Simulation summary

crystal  symmetry  system  theory  remark  result
SrMn₂N₃ (strontium manganese nitride)  #63  -  MS-B86bl  -  calculated band gap Eg 0.0 eV
CO₂  #136  at 1.5 GPa  DD-r2SCANH  -  calculated band gap Eg 11.7 eV
SSeZn₂  #8  +1% uniaxial strain along [100], other dimensions held  MACE-MPA-0 (machine-learned potential)  -  ΔE vs. the undeformed cell 0.749 meV/atom; uniaxial normal stress (compression negative) 1.082 GPa
Al₄InP₄Sb  #160  +1% biaxial strain in the (0001) plane  r2SCAN-L  -  directionally averaged hole effective mass (harmonic mean) 0.307 m₀; ΔE vs. the undeformed cell 2.175 meV/atom; ⟨σ∥⟩ (tension positive) 1.558 GPa
MoPt₃Si₅ (molybdenum platinum silicide)  #156  -  HSE06  doubtful: it includes the strain energy of another functional's geometry  heat of formation -0.4 eV/atom
ZrGeO4  I41/a  +2.25% shear strain between [100] and [001]  r²SCAN  doubtful  directionally averaged hole effective mass (harmonic mean) 1.479 m₀
AgIn₂Mg₂PdZr₂  #115  -  WC  -  electronic DOS in a window of about ±0.2 eV centered on the Fermi energy 0.420 states/eV per atom
IrSnSe₄ (iridium tin selenide)  #10  -  r2SCAN+D3(BJ)  -  heat of formation -0.4 eV/atom
ZrV₂C (zirconium vanadium carbide)  #63  -  PET-OMat-S (machine-learned potential)  -  Hill-averaged shear modulus GH 107.4 GPa; Young's modulus (Voigt–Reuss–Hill average) 271.5 GPa; Poisson's ratio (Hill) 0.264; polycrystalline P-wave velocity 7.134 km s⁻¹; speed of sound (shear waves, polycrystal) 4.040 km s⁻¹; elastic-constant Debye temperature TD 569.7 K
Mg₄Pb₄SSe₄Te₃  #1  -  PBEsol  doubtful  electron effective mass m* 0.24 m₀
PdNb₂Se₆ (palladium niobium selenide)  -  freestanding sheet, on the lattice of PdNb2S6  PBEsol  -  electronic DOS in a window of about ±0.2 eV centered on the Fermi energy 0.208 states/eV per atom
SrLa₂Ni₃Ag₃ intermetallic  #189  -  PET-OMat-S (machine-learned potential)  -  Hill-averaged shear modulus GH 9.96 GPa; Young's modulus (Voigt–Reuss–Hill average) 28.30 GPa; single-crystal elastic constant C11 83.40 GPa; single-crystal elastic constant C12 77.74 GPa; single-crystal elastic constant C13 43.47 GPa; single-crystal elastic constant C33 66.44 GPa
L12 Rh₃V  -  +1.6% biaxial strain in the (001) plane  HSE06  -  avg. Fermi velocity vF 7.245 10⁵ m/s
WReS₄ (tungsten rhenium sulfide)  -  freestanding sheet  LDA  -  electronic DOS in a window of about ±0.2 eV centered on the Fermi energy 0.464 states/eV per atom
Ta₇Ni intermetallic  #229  -  PET-OMat-S (machine-learned potential)  -  polycrystalline P-wave velocity 3.941 km s⁻¹; speed of sound (shear waves, polycrystal) 1.585 km s⁻¹; elastic-constant Debye temperature TD 206.5 K
S₂SeTe₃Ti₃  #146  on the lattice of Hf3S2SeTe3  r2SCAN+D3(BJ)  -  average nearest-neighbor distance 2.585 Å; mean distance between the titanium site and the 6 closest atoms 2.666 Å